initially clean InP(110) after adsorption of 24.5 O atoms per nm², reaction H2O(g) → O(surface) + H2(g), surface unit cell of 1.47 nm² | r2SCAN+rVV10 (remark: this method missed its lab check on metals; a rebuilt layer, which a real surface needn't reach) | coverage-averaged reaction energy, 0 → this coverage -0.62 eV
bare hexagonal La2O3(0001), etch step SOCl2(g) → Cl (on 2 La) + SOCl (on 1 La and 1 O), with the surface's La-O formed (SOCl2 breaking its S-Cl bond), 1.20 nm² cell | HSE06-D3(BJ)//r2SCAN+rVV10 | calculated E_gap (thin slab, incl. surface states, before reaction) 5.38 eV | pre-reaction highest occupied energy level of the slab with respect to vacuum -6.45 eV | E_LUMO (slab, before reaction, vs. vacuum) -1.07 eV | calculated E_gap (thin slab, incl. surface states, products adsorbed) 4.58 eV